Mg3N2 (C2/m) by r2SCAN => net magnetic moment μ 0.00 μ_B/atom